## rutile GeO2:Mo (P42/mnm) with Mo_Ge on 6.25% of Ge sites, 2.2×10²¹ cm⁻³, neutral dopants arranged periodically, fixed undoped r2SCAN cell, without spin-orbit interaction
LAK on r2SCAN geometries results
remark: not checked against measurements
fraction of the conduction band edge state on molybdenum: 0.9 %
Ec(minority spin) − Ec(majority spin): 0.022 eV